With rigid-ion Morse (force field), we obtain for Sr3Ca3GeO8 (C2/m) a volume of 15.4 Å³/atom.
With DFT (r2SCAN), we obtain for GdTlS$_{2}$ (No. 166) a net magnetic moment of 1.75 μB/atom.
With SevenNet-0 (machine-learned potential), we obtain for TiTa$_{2}$Ge$_{6}$ (No. 21) a shear modulus (Hill average) of 54.11 GPa, a Young's modulus (Hill average) of 143.9 GPa, a Poisson's ratio (Hill average) of 0.329, a longitudinal speed of sound in a polycrystal of 4.714 km/s, a transverse speed of sound in a polycrystal of 2.378 km/s and an elastic Debye temperature of 313.1 K.
Calculations on Ba$_{3}$Ti$_{2}$Te$_{6}$ (No. 139) with DFT-PBEsol yield a lowest optical phonon at the zone centre (negative if imaginary) of 25.16 cm⁻¹.
With PET-MAD-S 1.6 (machine-learned potential), we obtain for Ga3AlPBiAs2 (Pm) a shear modulus (Hill average) of 37.64 GPa, a Young's modulus (Hill average) of 93.80 GPa, a highest zone-centre vibration of the computed cell of 392.1 cm⁻¹, an energy of mixing from Ga3AlPAs3 and Ga3AlPBi3 in the Pmm2 structure of 32.84 meV/atom, a Poisson's ratio (Hill average) of 0.246 and a longitudinal speed of sound in a polycrystal of 4.560 km/s.
With DFT-PBEsol, we obtain for Zr2N (I41/amd) a density of states within about 0.2 eV of the Fermi level of 0.409 states/eV per atom.
Calculations on Zr$_{2}$C (No. 166) with DFT-PBEsol yield a theoretical band gap of 0.00 eV.
Calculations on TiTaMo$_{2}$ (No. 216) with HISS+SOC yield a theoretical band gap of 0.00 eV.